Calculated properties

crystal & symmetry & system & method & remark & result \\
\hline
Al3Pt2 & #164 & freestanding nanowire (growth direction [0001], diameter 0.44 nm), longitudinal transport at 300 K, one 5-atom Al3Pt2 unit per period & PBEsol on rescaled r2SCAN geometries & not checked against measurements & ballistic conductance 1.02 G₀; G_ballistic/A 0.518 ×10¹⁵ S/m²; ratio of ballistic conductance per cross-sectional area to that of the bulk 1.57; ratio of electrical conductivity to that of the bulk for a common constant relaxation time 1.77 \\
a-InGaO (In:Ga = 2:1) & - & In atom (bonded to 5 O; 3.33 Å from the defect) at an O vacancy holding one H (charge +1; as H on metal; the missing O was bonded to 2 In and 1 Ga; nearest metals Ga at 1.9 Å, In at 2.1 Å, In at 2.7 Å, In at 3.3 Å and In at 3.5 Å) & r2SCAN & not checked against measurements; a learned potential made the glass; without the cell's charged background, about 0.2 eV higher per unit of positive charge; with the core hole its sign may differ & In 1s binding energy shift without final-state effects, relative to the In average in the defect-free film 0.01 eV; initial-state ΔBE(In 1s) vs. the same atom without the defect 0.09 eV \\
a-InGaO (In:Ga = 1:5) & - & O atom (neighbours Ga at 1.98 Å (which has 5 O), Ga at 1.99 Å (5 O), In at 2.08 Å (4 O)), pristine structure from quench run 7, 1 eV line broadening, absolute energy scale set by the measured peak of ZnO & r2SCAN with a full core hole & such values missed their lab check; a learned potential made the glass & oxygen K-edge photoabsorption onset (defined by σ reaching 0.25 Mb) 530.98 eV; E_centroid (O K-edge XAS, 528–548 eV) 538.71 eV; O K-edge XAS peak position (1st of 4 peaks) 534.4 eV; position of the 2nd of 4 oxygen K-edge absorption peaks 538.3 eV; O K-edge photoabsorption peak location (no. 3 of 4) 540.9 eV; photon energy of the 4th of 4 absorption maxima at the oxygen K edge 545.7 eV \\
aqueous conversion of [La(H3SiO4)2(H2O)6]⁺ (square antiprismatic, singlet, ligand bound by 2 O, protonated at O ×6) to [La(H3SiO4)2(H2O)5]⁺ (capped octahedral, singlet, ligand bound by 2 O, protonated at O ×6) & - & balanced by liquid water; ligand, in any protonation state: silicate & r2SCAN-D4/SMD//B3LYP-D4 with no outer waters & not checked against measurements & ΔG° at 25 °C 7.3 kJ/mol \\
AlAs & #216 & Al PKA, PKA bonded to 4 As, 144-atom supercell, T = 0 K, recoil about 3° off [100] and 53° from the direction to a bonded neighbor, impact parameter 1.8 Å with the As atom 4.3 Å ahead, single trajectory at a PKA energy of 24.8 eV & r2SCAN molecular dynamics & - & PKA kinetic energy at t = 405.93 fs 0.09 eV; PKA kinetic energy at t = 610.46 fs 0.44 eV; PKA kinetic energy at t = 912.38 fs 0.11 eV \\
AlFe & #221 & under uniaxial tension along [110], all other stress components relaxed & r2SCAN & not checked against measurements; a lower, probably false magnetic state was set aside; run without spin, though a magnetic state lies lower at the highest stress; approximate; only a few wavevectors were tested & true stress at the onset of the first instability (soft phonon mode) 19.4 GPa; nominal tensile strain at the onset of instability 7.1 % \\
single Cr adatom at a densely packed step edge of Ag(100) & - & - & transition-state theory on RPBE with r2SCAN+rVV10's prefactor & the same calculation in r2SCAN+rVV10 missed its lab check on barriers & Γ_hop per path for step descent at 25 °C 940 s⁻¹; Γ_hop per path for step descent at 100 °C 80000 s⁻¹; Γ_hop per path for step descent at 250 °C 1.3e+07 s⁻¹; Γ_hop per path for step descent at 400 °C 2.1e+08 s⁻¹ \\
clean Pt(111) & - & ordered monolayer of the alcohol C18H38O (R-OH → RO* + ½ H2, R = octadecyl), 4.28 × 10¹⁴ molecules/cm², 2 per cell & r2SCAN+rVV10 on rev-vdW-DF2 geometries & this kind of calculation missed its lab check; such changes were mostly too negative & WF shift vs. uncoated substrate -0.98 eV \\
gaseous BMeCl & - & name: chloro(methyl)boron & binary-encounter-Bethe (BEB) theory on G0W0 levels//ωB97X-D3(BJ) & this method missed its lab check & maximum total EI cross section 8.60 Å² \\
MoO2Br2 on Si-terminated Mo3Si(110) with 7.4 Cl atoms per nm² preadsorbed & - & 1.35 nm² of surface per periodic cell & rev-vdW-DF2 & this method missed its lab check on clean surfaces; the layer rearranges into a higher form than its reference, and a lower one may exist & ΔE_ads (negative for stable adsorption) -1.29 eV \\
amorphous oxide with a metal composition of In:Ga:Zn = 1:1:2 & - & O atom (bonded to 1 Ga and 2 Zn; to 1 In, 1 Ga and 2 Zn without the defect; 2.68 Å from the defect) at an O vacancy holding one H (charge +1; as H on metal; the missing O was bonded to 1 In and 2 Zn; nearest metals Zn at 1.9 Å, Zn at 1.9 Å, In at 2.8 Å, Ga at 3.2 Å and Ga at 3.4 Å) & r2SCAN & such values missed their lab check; a learned potential made the glass & ¹⁷O QCC (C_Q) 3.69 MHz; asymmetry parameter η of the electric field gradient tensor 0.60 \\
a single Si adatom on monolayer 1T-SnS2 & - & - & r2SCAN+rVV10 & this method missed its lab check on barriers; may depend on the cell and k-mesh & Ed (hopping, easiest direction) 0.327 eV \\
*CH3NH → *CH3N + *H on NiAl(100) (Al-terminated) & - & - & optB88-vdW//rev-vdW-DF2 & not checked against measurements & reaction energy with each species adsorbed separately 0.12 eV \\
the reaction SiH3CH3* → CH3* + SiH3* on Si-terminated tetragonal WSi2(112) precovered with 12.9 O per nm² & - & 1.24 nm² cell & harmonic transition-state theory on RPBE//rev-vdW-DF2 & the surface itself rearranges; the layer rearranges into a higher form than its reference, and a lower one may exist; may include a further rebuilding of the surface & log10 of the forward rate coefficient in s⁻¹ at 200 °C -28.5; log10 of the forward rate coefficient in s⁻¹ at 300 °C -21.4; log10 of the forward rate coefficient in s⁻¹ at 400 °C -16.5; log10 of the backward rate constant in site⁻¹ s⁻¹ at 300 °C and unit coverages -16.4; log10 of the probability of reaction per impinging gas molecule at 300 °C, provided the layer does not block it -38.0 \\
rutile SnO2 & - & H_{i}–In_{Sn} center, charge +1, spin 1/2, about C1 symmetry, nucleus: Sn with 6 O at 2.05 to 2.08 Å, 4.8 Å from the atom with the most spin & HSE06 & the isotropic part lacks core polarization & ¹¹⁹Sn isotropic hyperfine parameter 15.5 MHz; axial component b of the tin-119 hyperfine tensor (A∥ = A_iso + 2b) -0.89 MHz \\
an extra In atom in amorphous HfO2 & - & charge +3, mean over cells & HSE06 on r2SCAN geometries & not checked against measurements; a learned potential made the glass; a lower path may be missing & barrier for 10 Å migration out of its deepest site 3.73 eV \\
H penetration into Pd(111) & - & 10.1 H/nm² adlayer (6/cell), weakest-bound atom, subsurface ≤ 2.15 Å deep → 2.15–4.3 Å deep, most stable site of each range, rest on the surface & r2SCAN+rVV10 on rescaled rev-vdW-DF2 geometries & not checked against measurements & overall energy barrier without zero-point correction 0.21 eV \\
MoP & #187 & point defect Pt_{Mo}, chemical potentials bounded by the elemental phases or spontaneous vacancy formation, competing compounds not considered & RPBE on r2SCAN geometries & not checked against measurements & defect formation energy of dissolved Pt, Mo-rich chemical potentials, bulk Pt reference 2.01 eV; defect formation energy of dissolved Pt, P-rich chemical potentials, bulk Pt reference 0.76 eV \\
rhombohedral LaAlO3 & R-3c & Si on Al's site next to a vacancy of O, in its lowest form at each charge & DD-r2SCAN & rough, as the host's stress is far from linear; the pair may not be bound; the supercell may bias an open shell's anisotropy; not checked against measurements & linear strain dependence of the formation energy under in-plane biaxial tension on (001), defect charge +2, Fermi level pinned at the valence band edge 92 meV/%; strain derivative of the defect formation energy for uniaxial stress along [100] (tensile strain positive), charge state +2, EF at the VBM, minimum over defect orientations -5 meV/%; formation energy change per unit tensile strain under [100] uniaxial stress, highest value over orientations, q = +2, EF at the valence band maximum 36 meV/% \\
reaction Hf(HCl)Cp(NH)Cl* → HfCp(NH)Cl* + HCl* on Hf/N-terminated HfN(100) & - & - & RPBE//rev-vdW-DF2 & only an estimate, as no saddle converged; a reactant or product has no intact minimum; the top lies below the separated reactants or products & activation energy from the adsorbed reactant -0.03 eV \\
a-InGaO (In:Ga = 3:1) & - & In atom (bonded to 6 O; 3.17 Å from the defect) at interstitial H (charge +1; as a hydroxyl; nearest metals Ga at 2.4 Å, In at 2.6 Å, In at 2.7 Å, In at 2.9 Å and In at 3.1 Å) & LAK on r2SCAN geometries & such values missed their lab check, which had only other elements; a learned potential made the glass & QCC C_Q for In-115 148 MHz \\
monoclinic HfO2 & P21/c & F on O's site next to Nb on Hf's site, charge 0, spin 1, on the O site with 3 Hf at a mean 2.08 Å, about C1 symmetry, nucleus: O with 3 Hf at 2.13 to 2.21 Å and 1 Nb at 2.20 Å, 2.2 Å from the atom with the most spin & HSE06 & - & isotropic hyperfine interaction with the oxygen-17 nucleus 1.27 MHz; A_dip(¹⁷O) (A∥ = A_iso + 2A_dip) -1.80 MHz; eQV_zz/h at the ¹⁷O nucleus -0.78 MHz; ηQ 0.23; spin-up minus spin-down electron count in the atom's Voronoi cell 0.065 electrons; net p-electron spin within the atom's projector augmented-wave sphere 0.014 electrons \\
a-Al2O3/a-InGaZn4O7 stack & - & O atom (bonded to 2 Zn at 1.89 to 1.96 Å and 1 In at 2.01 Å; 4.7 Å from the defect's centre; 6.3 Å into the amorphous InGaZn4O7 from the interface) at N on O's site with added H (charge 0; 6.8 Å into the amorphous InGaZn4O7 from the interface) in a stack & r2SCAN ΔSCF on HSE06 geometries & atoms' shifts narrowly missed their lab check; one small model of the interface; includes a wider rearrangement of the stack & EB − ⟨EB⟩ for O 1s (average taken inside the amorphous InGaZn4O7 without the defect) -0.50 eV \\
gas-phase protolytic ligand exchange between Zn(C2H5)2 and (CH3)3CNH2 forming Zn((CH3)3CNH)(C2H5) and C2H6 & - & - & ωB97M-V//ωB97X-D3(BJ) & - & ΔH of reaction at 298 K -50.7 kJ/mol; free enthalpy of reaction ΔrG at 100 °C and 1 bar -43.4 kJ/mol; free enthalpy of reaction ΔrG at 200 °C and 1 bar -40.9 kJ/mol; free enthalpy of reaction ΔrG at 300 °C and 1 bar -38.3 kJ/mol; free enthalpy of reaction ΔrG at 400 °C and 1 bar -35.6 kJ/mol \\
La,V-codoped polar orthorhombic HfO2 (Pca2₁) with 3.12% La and 3.12% V on the cation sites & - & zero stress, single Hf30LaVO64 SQS, single domain, axis 1 ∥ long axis, axis 3 ∥ P (fluorite reference) & r2SCAN & not checked against measurements & elastic constant C44 87 GPa; elastic constant C55 69 GPa; elastic constant C66 114 GPa \\
anatase-phase TiO2/SnO2 superlattice with (100) interfaces & - & 2 and 1 cation planes in turn, stress-free, space group Imma, the ideal anatase cell's axes & LDA & the same calculation in r2SCAN+rVV10 missed its lab check & soft-mode wavenumber along a 160 cm-1; soft-mode frequency (E ∥ b) 80 cm-1; c-axis soft-mode frequency 318 cm-1; soft-mode fraction of the ionic dielectric constant along a 0.11; proportion of the ionic dielectric response along b arising from the soft phonon 0.11; proportion of the ionic dielectric response along c arising from the soft phonon 0.45 \\
La2Si2O7 in the amorphous state & - & reaction La-O + NH3 → La-NH2 + H-O of one molecule with one La-O bond, min. found across such bonds & r2SCAN on r2SCAN+rVV10 geometries & barely checked against measurements; a learned potential made the glass; probably about 0.2 eV too low, to judge by coupled cluster on molecules; the search is unsure in glasses with a metal; the attacked bond doesn't fully break & TS energy (relative to the isolated molecule and bare glass) 0.22 eV \\
a-BN (sp²) & - & reaction B-N + HCl → B-Cl + H-N of one molecule with one B-N bond, a single typical 1.46 Å bond between the attacked B (bound to 3 N) and the leaving N (bound to 3 B, angles to the bond 121° and 129°) & rev-vdW-DF2 on r2SCAN+rVV10 geometries & the same calculation in r2SCAN+rVV10 missed its lab check on reaction energies; the glass is a bond-switching model; the molecule splits at another bond first & energy of the product minus that of the free molecule plus the empty glass 0.19 eV \\
aqueous HF-assisted peracetic acid oxidation of the Ge-H bond of Ge(SiH3)3-H, a cluster model for SiGe & - & 3 extra explicit H2O, preassociated etchant at 1 mol/L, concerted oxidation & r2SCAN-D4/SMD//B3LYP-D4 & this method missed its lab check; B3LYP-D4 and ωB97M-V disagree, so the saddle may be misplaced; ωB97M-V's barriers for Ge and SiGe are far above those from measured etch rates & overall free-energy barrier ΔG‡ (25 °C, largest climb from the reactants or any earlier minimum) 63.6 kJ/mol; common logarithm of the transition-state theory (TST) rate per bond per second with 1 molar pre-associated etchant at 25 °C 1.6 \\
(CH3)3CNH2 adsorbed on the Mo(110) surface with 2.3 preadsorbed EtCp ligands per nm² & - & 1.75 nm² of surface per periodic cell & rev-vdW-DF2 & - & shortest N–Mo bond length between adsorbate and surface 2.41 Å; maximum C-C bond length within the adsorbate 1.54 Å; carbon–nitrogen bond length in the adsorbate 1.52 Å \\
a 5-atom Co cluster on α-cristobalite SiO2(101) with 4.9 Si-H per nm² & - & lowest form found, unreacted with the surface & rev-vdW-DF2 & the same calculation in r2SCAN+rVV10 missed its lab check; may include a change of the surface itself; rests on an intact structure that is metastable against reacting with the surface; the heaped form may be barely stable, or a saddle & per-atom dissociation energy of the supported cluster into isolated adatoms 2.46 eV; formation energy per atom with respect to bulk metal 2.51 eV; Eb = (E_slab + n E_atom − E_cluster/slab)/n 2.66 eV; E_frag (3 + 2 atoms, fragments adsorbed) 2.79 eV \\
amorphous oxide with a metal composition of In:Ga:Zn = 1:1:4 & - & O atom (of a hydroxyl; neighbours Zn at 1.97 Å (which has 5 O), Zn at 2.07 Å (5 O), Zn at 2.09 Å (5 O); H at 0.970 Å; 0.97 Å from the defect) at interstitial H (charge +1; as a hydroxyl; nearest metals Zn at 2.4 Å, Zn at 2.4 Å, Zn at 2.5 Å, Zn at 2.7 Å and In at 2.7 Å) & HSE06 on r2SCAN geometries & such values missed their lab check; a learned potential made the glass & ¹⁷O QCC (C_Q) -6.14 MHz; asymmetry parameter η of the electric field gradient tensor 0.46 \\